Calculated properties

Q: What does PBEsol give for K2PbF4 in I4/mmm?
A: The formation energy per atom is -2.48 eV per atom.

Q: What does LDA give for WSSe in P-3m1?
A: The formation energy per atom is -0.82 eV per atom.

Task: estimate the PET-OMat-S (machine-learned potential) result for molybdenum monocarbide (MoC) in P63/mmc.
Answer: formation energy per atom -0.03 eV per atom
Experiment gives MoC (phase not stated) a formation enthalpy of -8.368 kJ/mol (298 K).

Q: What does MACE-MPA-0 (machine-learned potential) give for Ga3SbN4 in Amm2?
A: The formation energy per atom is -0.03 eV per atom.